First-principles data

CsRbTeF4Br2 in I-4m2, no. 119; SevenNet-0 (machine-learned potential); highest phonon frequency at q = 0 for the cell used in the calculation: 416.3 cm⁻¹
FeNbF6 in Fm-3m, no. 225, under biaxial strain of +0.5% in the (001) plane; r2SCAN (remark: doubtful: the run may have ended in a false, metastable or unconverged electronic or spin state; without LO-TO splitting); highest phonon wavenumber at q = 0 (without LO–TO splitting): 570 cm⁻¹
KNaSbH in P3m1, no. 156; MACE-MPA-0 (machine-learned potential); V/N: 29 Å³/atom
MgPb3O4 in P-43m; HSE06; computed band gap: 1.0 eV
GeSi5 in I-4m2, no. 119, at 1 gigapascals; r2SCAN; relative volume change: -1.041 %
W3Si4 in I4/mmm, no. 139, [110]–[001] shear strain: +2.25%; HSE06; mean density of states in a window of roughly ±0.2 eV centred on E_F: 0.160 states/eV per atom; total energy per atom referenced to zero strain: 5.103 meV/atom; shear stress τ: 5.311 GPa
NbVRh2Pt2Zn2 in C222; PBEsol; lowest zone-centre optic mode frequency (negative when imaginary): 92.31 cm⁻¹
half-Heusler HfPtGe in F-43m; HSE06; lowest zone-centre optic mode frequency (negative when imaginary): 175.1 cm⁻¹
zinc-blende SnC; r2SCAN; V/N: 16 Å³/atom
Ba3Mn2O5 in Immm, no. 71, fixed Ba3Cu2O5 cell; PBEsol; mean density of states in a window of roughly ±0.2 eV centred on E_F: 0.178 states/eV per atom; DOS spin polarization near E_F: -7.95 %; maximum atom-resolved spin moment: 2.963 μ_B
TiMoSe3Te in P3m1, no. 156; LDA; mean density of states in a window of roughly ±0.2 eV centred on E_F: 0.392 states/eV per atom
Au2Cd3 in R-3m, no. 166; optB88-vdW; enthalpy of formation: -0.1 eV atom⁻¹